Compound; Space group; System; Theory; Remark; Result
Si-O bond breaking (Ga silicate cluster: Si(OH)3-OGa(OH)2(H2O), etchant: H3PO4, solvent: water); -; 3 further explicit waters, etchant at 1 mol/L, associative path; ωB97M-V/SMD//B3LYP-D4; "this method missed its lab check; the change with temperature is unreliable; the metal has fewer neighbors than in many solids, so may react far more easily than its film; the metal may hold too few waters; forms with a further bridge, which can be much lower, were left out"; "Gibbs energy barrier at 80 °C (largest rise from the reactants or any minimum reached first) 67.6 kJ/mol; log10 of the Eyring rate per bond in s⁻¹ (80 °C, 1 mol/L of etchant) 2.9; Gibbs energy barrier at 160 °C (largest rise from the reactants or any minimum reached first) 81.3 kJ/mol; log10 of the Eyring rate per bond in s⁻¹ (160 °C, 1 mol/L of etchant) 3.2"
monoclinic hafnium oxide; P21/c, monoclinic; Au at the Hf position (Au_{Hf}), charge 0, spin 1/2, about C1 symmetry, nucleus: O with 1 Au at 1.98 Å and 2 Hf at 2.09 to 2.13 Å, 2.77 Å from the atom with the most spin; r2SCAN on HSE06 geometries; this charge is never the stable one; "quadrupole coupling eQVzz/h of ¹⁷O -7.25 MHz; net spin on the atom (in its Voronoi cell) 0.019 electrons"
Ge–H bond cleavage in the germanium cluster model Ge(GeH3)2F-H by HF2⁻ in aqueous solution; -; 3 further explicit waters, etchant at 1 mol/L, associative path; ωB97M-V/SMD//B3LYP-D4; this method missed its lab check; "electronic energy of the reactant complex relative to the separated reactants -27.4 kJ/mol; electronic energy of the intermediate relative to the separated reactants (adduct) -39.2 kJ/mol; electronic energy of the second transition state relative to the separated reactants (Ge-H breaks and H transfer) 60.9 kJ/mol; electronic energy of the product complex relative to the separated reactants -48.6 kJ/mol"
fluorine incorporated in place of oxygen in the amorphous InGaZnO4 network; -; at an O site originally bonded to Zn at 1.97 Å, In at 2.06 Å, In at 2.20 Å, In at 2.21 Å, Fermi level at the conduction band minimum, against ½F2 and ½O2; DD-PBE0; "a learned potential made the glass; not checked against measurements; one site in one model; the ion has left its site, so it's more like an interstitial near a neutral vacancy"; formation energy (charge -1) -0.80 eV
bare C54-phase TiSi2(001); -; "reaction Hf(NMe2)4 → Hf(NMe2)3* + NMe2* (Hf(NMe2)4 = tetrakis(dimethylamido)hafnium) at a full inhibitor layer of 3-hexyne (bound by hexyne → C6H9* + H*; 2.6 per nm²), 1.57 nm² cell, gas at 10 Pa"; transition-state theory on optB88-vdW//r2SCAN+rVV10; "not checked against measurements; the slab has a lower form; with estimated vibrations"; log10 of the rate constant of the reaction from the adsorbed state in s⁻¹ (250 °C) -16.6
methylated amorphous SiO2 (a model of SiOCH), with 2.8 Si-CH3 and 1.4 OH per nm²; -; "reaction [C4H10O3P]* + Ru(chd)(CO)3 → [C4H10O3P]Ru(chd)(CO)2* + CO (Ru(chd)(CO)3 = tricarbonyl(1,3-cyclohexadiene)ruthenium) at a full inhibitor layer of butylphosphonic acid (bound by BuPO3H2 + OH* → PC4H10O3* + H2O; 0.7 per nm²), 1.45 nm² cell"; optB88-vdW//r2SCAN+rVV10; "not checked against measurements; one patch of a glass that a learned potential made; the slab may have a lower form"; "reaction energy (from the separated reactants to the adsorbed products) 0.56 eV; reaction energy (from the separated reactants to the separated products) 0.81 eV"
orthorhombic Hf0.5Zr0.5O2 between W(001) electrodes; -; model's 52 O atoms bonded to two Hf and two Zr in the orthorhombic Hf0.5Zr0.5O2 in a stack; PBEsol on r2SCAN geometries; "atoms' shifts narrowly missed their lab check; one small model of the interface; the shift's zero is unsure by a few tenths of an eV"; "mean initial-state O 1s binding-energy shift (relative to the mean line 3 to 5.5 Å from the metal in the orthorhombic Hf0.5Zr0.5O2) 0.16 eV; lowest initial-state O 1s binding-energy shift (relative to the mean line 3 to 5.5 Å from the metal in the orthorhombic Hf0.5Zr0.5O2) -0.24 eV; highest initial-state O 1s binding-energy shift (relative to the mean line 3 to 5.5 Å from the metal in the orthorhombic Hf0.5Zr0.5O2) 0.76 eV"
adsorbed NH2 on Si(111):Cl with every surface Si site bearing one Cl; -; coverage 0.87 per nm², intact; RPBE-D3//r2SCAN+rVV10; "not checked against measurements; distant slab atoms move, so it may depend on the cell's size; at best metastable, as a reacted form is lower in r2SCAN+rVV10"; adsorption energy (negative if bound) -0.93 eV
amorphous In-Ga-Zn-O (In:Ga:Zn = 2:1:1); -; "O atom (bonded to 1 In, 1 Ga and 1 Zn; 2.28 Å from the defect) at interstitial H (charge -1; as a hydroxyl; nearest metals Ga at 2.5 Å, Ga at 2.6 Å, In at 2.8 Å, Ga at 3.1 Å and Ga at 3.1 Å)"; LAK on r2SCAN geometries; "such values missed their lab check; a learned potential made the glass; it may ionize in a larger cell; metals trap two of the electrons, and in HSE06 such forms are almost never as stable as charge +1; includes a lasting rearrangement of the glass"; quadrupole coupling C_Q of ¹⁷O 4.83 MHz
the aqueous equilibrium [VO(OH)3] + C2H4O2 ⇌ [VO(C2H3O2)(OH)2(H2O)]; -; ligand, in any protonation state: acetate; ωB97M-V/C-PCM//B3LYP-D4 with no outer waters; not checked against measurements, and ωB97M-V/SMD's mean absolute error on binding constants is 8.1 log units; log10 of the equilibrium constant at 25 °C -2.8
an adlayer of CHC on Ni-terminated δ-Ni2Si(100) (axes b < a < c); -; 1.05 nm² cell; rev-vdW-DF2; "not checked against measurements; the surface itself rearranges"; mean formation energy per adsorbate (8.6 per nm², against CH4(g) and H2(g)) 3.63 eV
free-standing (001) slab of polar orthorhombic (Pca21) Hf0.5Zr0.5O2 with 6 cation layers; -; polar axis c, Hf and Zr in alternate planes, 1×2 cell, with 1 × (O²⁻ added on the positive face and O²⁻ taken off on the negative face) per 53 Å² cell; HSE06 on r2SCAN+rVV10 geometries; "not checked against measurements; it may have no barrier to the lower form; only metastable; the k-mesh can miss a band edge"; "electron affinity (from the bulk band edge, polarization's positive face) 2.55 eV; electron affinity (from the bulk band edge, polarization's negative face) 3.16 eV"
bare TiN(100); -; "reaction GaMe3 → C3H8Ga* + H* (by C-H scission, on the surface's metal atoms; GaMe3 = trimethylgallium), 1.16 nm² cell"; RPBE//r2SCAN+rVV10; not checked against measurements; reaction energy (from the separated reactants to the adsorbed products) 1.31 eV
zinc-blende Si0.5Ge0.5; F-43m, cubic; interstitial Ar atom (Ar_{i}), an ordered alloy, in the lowest form on its migration path; DFT-r2SCAN; not checked against measurements; isotropic principal value of the elastic dipole (positive if it expands the crystal) (charge 0) 14.3 eV
gaseous CF3OCHF2; -; name: difluoromethyl trifluoromethyl ether; ωB97M-V//ωB97X-D3(BJ); -; vertical ionization energy 13.65 eV
aqueous conversion of [HfF2(H2O)6]²⁺ (dodecahedral, singlet) to [HfF2(H2O)5]²⁺ (capped trigonal prismatic, singlet); -; balanced by liquid water; r2SCAN-D4/SMD//B3LYP-D4 with no outer waters; not checked against measurements; standard Gibbs energy change at 25 °C 6.5 kJ/mol
bare, unpassivated (110) NiAl; -; "Si atom (in SiH3; bonded to 3 H, and to 2 Ni of the surface) of reacted SiH3Cl (split into SiH3 (on Ni) and Cl (on Al and Ni)), coverage 1.08 per nm²"; r2SCAN+rVV10; other products may be lower; "shortest bond length Si-H 1.49 Å; longest bond length Si-H 1.67 Å; shortest bond length Si-Ni (to the surface) 2.26 Å; longest bond length Si-Ni (to the surface) 2.38 Å; height above the adsorbate-free surface's top heavy atom 1.8 Å"
gaseous TiCp2(NEtMe)2; -; -; PBE0-D3(BJ); -; "shortest Ti-C distance (centre to ligand) 2.420 Å; longest Ti-C distance (centre to ligand) 2.486 Å; Ti-N distance (centre to ligand) 1.970 Å; intrinsic atomic orbital charge on the central Ti 1.27 e; Bader charge on the central Ti 1.95 e"
slab model of the tetragonal ZrO2 (101) surface (P42/nmc, free-standing, 6 cation layers); -; indexed on a 3.6 × 3.6 × 5.2 Å cell, bare; r2SCAN+rVV10; not checked against measurements; "spacing between cation layers 1 and 2 (counted from the surface, mean of both faces) 2.906 Å; spacing between cation layers 2 and 3 (counted from the surface, mean of both faces) 2.950 Å; spacing between cation layers 3 and 4 (counted from the surface, mean of both faces) 2.951 Å"
unpassivated MgO(100) surface; -; reaction Mg* + 2 HCOOH(g) → Mg vacancy holding 2 H + Mg(HCOO)2(g) at a top Mg atom (originally bonded to 5 O), 1.41 nm² cell; r2SCAN+rVV10; this method missed its lab check on which materials etch; overall reaction energy per atom removed 0.59 eV
lanthanum-doped TiO2 anatase with interstitial lithium (1 La in place of Ti and 1 Li_int in 8 formula units); -; lowest arrangement found, stress-free, space group P1; r2SCAN+rVV10; not checked against measurements; "shortest lattice constant 3.801 Å; middle lattice constant 3.891 Å; longest lattice constant 10.228 Å; volume per formula unit 37.81 Å³; largest displacement from an ideal site 0.82 Å"
amorphous In-Ga-Zn-O (In:Ga:Zn = 5:1:6); -; "In atom (bonded to 6 O; 3.06 Å from the defect) at interstitial H (charge -1; as a hydroxyl; nearest metals Zn at 2.3 Å, Zn at 2.4 Å, In at 2.7 Å, In at 2.7 Å and In at 3.1 Å)"; HSE06 on r2SCAN geometries; "such values missed their lab check, which had only other elements; a learned potential made the glass; metals trap two of the electrons, and in HSE06 such forms are almost never as stable as charge +1; includes a lasting rearrangement of the glass"; quadrupole coupling C_Q of ¹¹⁵In -212 MHz
the aqueous cleavage of the Si-N bond of Si(NHSiH3)2(OH)-NHSiH3 (a cluster model of silicon nitride) by water (helped by H2SO4); -; 3 further explicit waters, etchant at 1 mol/L, its parts already together, associative path; ωB97M-V/C-PCM//B3LYP-D4; "this method missed its lab check; ωB97M-V's Si-N barriers are far below those from measured etch rates"; "Gibbs energy barrier at 25 °C (largest rise from the reactants or any minimum reached first) 33.5 kJ/mol; log10 of the Eyring rate per bond in s⁻¹ (25 °C, 1 mol/L of preassociated etchant) 6.9"
WC-type tantalum nitride; -; B at the N position (B_{N}); DFT-r2SCAN; not checked against measurements; "lowest principal value of the elastic dipole (positive if it expands the crystal) 5.6 eV; middle principal value of the elastic dipole (positive if it expands the crystal) 9.5 eV; highest principal value of the elastic dipole (positive if it expands the crystal) 9.5 eV"
monoclinic gallium oxide; -; complex formed by Ge at the Ga position and a native O interstitial (Ge_{Ga}–O_{i}), charge +1, on the Ga site with 6 O at 1.94 to 2.08 Å and the O site with 3 Ga at 1.84 to 1.94 Å, atom: Ge with 6 O at 1.85 to 1.98 Å, part of the defect; PBEsol ΔSCF on r2SCAN geometries; such values missed their lab check; core-level Ge 2p binding-energy shift (relative to Ge on Ga's site at charge +1) -0.24 eV
amorphous Ga-Zn oxide (Ga:Zn = 1:1); -; "O atom (neighbours Ga at 1.84 Å (which has 3 O), Zn at 1.90 Å (4 O), Zn at 1.94 Å (4 O); 5.69 Å from the defect) at an O vacancy holding one H (charge 0; as H on metal; the missing O was bonded to 1 Ga and 3 Zn; nearest metals Zn at 1.7 Å, Zn at 2.0 Å, Ga at 2.2 Å, Zn at 2.3 Å and Ga at 3.3 Å)"; DFT-r2SCAN; "not checked against measurements; a learned potential made the glass; this form is never the stable one in HSE06"; "isotropic ¹⁷O hyperfine coupling -50.3 MHz; principal ¹⁷O hyperfine value (smallest in size) -39.0 MHz; principal ¹⁷O hyperfine value (middle in size) -39.4 MHz; principal ¹⁷O hyperfine value (largest in size) -72.5 MHz"
gas-phase dissociative ionization e⁻ + SiMe2(OiPr) → SiMe(OiPr)⁺ + CH3 + 2 e⁻; -; -; ωB97M-V//ωB97X-D3(BJ); not checked against measurements; thermochemical threshold energy at 0 K 9.82 eV
interstitial H near the interface of SiO2 on the polar faces of GaN; -; 2.2 Å into the GaN from interface 2, the N face, (000-1), of GaN against SiO2, bonded to 1 N at charge +1, bonded to 3 Ga at charge -1; TASK; "one site in one model; one charge is only metastable; the same calculation in HSE06 missed its lab check"; transition level above valence band of GaN (+1/0) 4.11 eV
regular network Ga-O bond near the interface of a-InGaZn4O7 with an a-HfO2 overlayer; -; 2.1 Å into the amorphous InGaZn4O7 from interface 1, total charge 0, reaction: Ga-O + H2 → Ga-H + H-O; HISS + transition-state theory with a kT/h prefactor; "one path at one site in one model; the products have a lower arrangement; not checked against measurements"; "log10 of the zero-point-corrected reverse rate per second (at 125 °C) 7.8; log10 of the zero-point-corrected reverse rate per second (at 400 °C) 10.1"
the gas-phase reaction PH2(OtBu) → PH + tBuOH; -; -; r2SCAN-D4//PBE0-D3(BJ); "not checked against measurements; the products need a change of spin"; activation enthalpy at 298 K (one step) 245.5 kJ/mol
third transition state in the aqueous cleavage of the Si-O bond of Si(OSiH3)3-OH (a cluster model of SiO2) by HF with acetic acid; -; "3 further explicit waters, etchant at 1 mol/L, its parts already together, associative path; at this point: Si-O breaks"; B3LYP-D4/C-PCM; -; "Si-O distance (bond to the leaving group) 2.282 Å; magnitude of the imaginary frequency 111 cm-1"
CH2C(CH2)OH adsorbed on Ir(111); -; -; rev-vdW-DF2; -; "net Bader charge on the adsorbate 0.06 e; work function change on adsorption (one adsorbate per 1.03 nm²) -0.93 eV; highest harmonic wavenumber of the adsorbate 3480 cm-1"